DFT results

* Ba₂BiAt (No. 166): r2SCAN+rVV10 nearest neighbours (Ba–Bi) 3.47 Å, nearest neighbours (Ba–At) 3.79 Å
* FeVSe₃ (No. 1): r2SCAN+rVV10 nearest neighbours (Fe–Se) 2.34 Å, nearest neighbours (V–Se) 2.47 Å
* NbCoNi₄ (No. 216): DFT-r2SCAN nearest neighbours (Ni–Ni) 2.30 Å, nearest neighbours (Co–Ni) 2.72 Å, nearest neighbours (Nb–Ni) 2.72 Å
* CePuBr₆ (No. 12): r2SCAN+rVV10 nearest neighbours (Pu–Br) 2.87 Å, nearest neighbours (Ce–Br) 2.90 Å
* C13H14BrNO (P-1): r2SCAN+rVV10 nearest neighbours (H–N) 1.02 Å, nearest neighbours (C–H) 1.08 Å, nearest neighbours (C–O) 1.26 Å, nearest neighbours (C–N) 1.33 Å, nearest neighbours (C–C) 1.39 Å, nearest neighbours (C–Br) 1.91 Å
* Mn3Co4Sb (I4/mmm): DFT-r2SCAN nearest neighbours (Mn–Co) 2.49 Å, nearest neighbours (Co–Sb) 2.56 Å
* LaMg₂Au₂Sn₂ (No. 166): DFT-r2SCAN nearest neighbours (Mg–Au) 2.77 Å, nearest neighbours (Au–Sn) 2.81 Å, nearest neighbours (La–Sn) 3.28 Å
* MgIrAl5 (P4/mmm): DFT-r2SCAN nearest neighbours (Ir–Al) 2.52 Å, nearest neighbours (Al–Al) 2.69 Å, nearest neighbours (Mg–Al) 2.86 Å
* CaLa₂Ni₉ (No. 160): DFT-r2SCAN nearest neighbours (Ni–Ni) 2.43 Å, nearest neighbours (Ca–Ni) 2.89 Å, nearest neighbours (La–Ni) 2.89 Å
* LaPtIn₅ (No. 123): DFT-r2SCAN nearest neighbours (Pt–In) 2.81 Å, nearest neighbours (In–In) 2.99 Å, nearest neighbours (La–In) 3.32 Å
* MgCo₃B₂ (No. 181): DFT-r2SCAN nearest neighbours (B–B) 1.90 Å, nearest neighbours (Co–B) 2.00 Å, nearest neighbours (Mg–B) 2.61 Å
* CrPd₁₅Sb₄ (No. 123): DFT-r2SCAN nearest neighbours (Pd–Sb) 2.74 Å, nearest neighbours (Cr–Pd) 2.78 Å, nearest neighbours (Pd–Pd) 2.78 Å
* C₃₈H₁₆Cl₈O₄S₄ (No. 2): r2SCAN+rVV10 nearest neighbours (C–H) 1.08 Å, nearest neighbours (C–O) 1.22 Å, nearest neighbours (C–C) 1.34 Å, nearest neighbours (C–Cl) 1.70 Å, nearest neighbours (C–S) 1.72 Å
* MgVF5 (C2/c): r2SCAN+U nearest neighbours (V–F) 1.89 Å, nearest neighbours (Mg–F) 1.92 Å
* MnCu₈ (No. 139): DFT-r2SCAN nearest neighbours (Cu–Cu) 2.52 Å, nearest neighbours (Mn–Cu) 2.58 Å
* Cs₃BiPa₂O₉ (No. 164): DFT-r2SCAN nearest neighbours (Bi–O) 2.17 Å, nearest neighbours (Pa–O) 2.19 Å, nearest neighbours (Cs–O) 3.09 Å
* K₉Eu₃Si₁₂O₃₂F₂ (No. 2): DFT-r2SCAN nearest neighbours (Si–O) 1.58 Å, nearest neighbours (Eu–O) 2.26 Å, nearest neighbours (K–F) 2.57 Å, nearest neighbours (K–O) 2.75 Å
* La2Pd6P3 (P-62m): DFT-r2SCAN nearest neighbours (Pd–P) 2.39 Å, nearest neighbours (La–Pd) 3.01 Å
* Mg₄RhPt₃ (No. 123): DFT-r2SCAN nearest neighbours (Mg–Rh) 2.67 Å, nearest neighbours (Mg–Pt) 2.71 Å
* HgCoPu2O8 (Cmmm): r2SCAN+U nearest neighbours (Pu–O) 1.86 Å, nearest neighbours (Co–O) 1.95 Å, nearest neighbours (Hg–O) 2.04 Å
* HfVB₂ (No. 38): DFT-r2SCAN nearest neighbours (B–B) 1.80 Å, nearest neighbours (V–B) 2.27 Å, nearest neighbours (Hf–B) 2.43 Å
* MnAsS₄ (No. 12): r2SCAN+rVV10 nearest neighbours (Mn–S) 2.31 Å, nearest neighbours (As–S) 2.41 Å
* Hf₂NiPd (No. 12): DFT-r2SCAN nearest neighbours (Hf–Ni) 2.60 Å, nearest neighbours (Ni–Pd) 2.73 Å
* LiBaSbS₃ (No. 55): r2SCAN+rVV10 nearest neighbours (Li–S) 2.38 Å, nearest neighbours (Sb–S) 2.44 Å, nearest neighbours (Ba–S) 3.08 Å